compound; case; functional; remark; nitrogen–carbon bond length [angstrom]; nitrogen–hafnium bond length [angstrom]; vertical offset Δz from the highest non-H atom of the pre-adsorption surface [angstrom]
α-cristobalite SiO2(101) with 4.9 Q³ silanols/nm²; "N atom (in C6H21HfN3O4Ta; bonded to 2 C and Hf; one of 3 alike) of the adsorbed product of the step Ta-O-H* + Hf(NMe2)4 → Ta-O-Hf(NMe2)3* + HNMe2 (earlier: TaCl5 binds at O-H and loses Cl as HCl, then H2O replaces the grafted group's Cl with OH, releasing HCl (four times)), adsorption density 0.61 nm⁻²"; r2SCAN+rVV10; the product may have lower forms; 1.45; 2.01; 2.7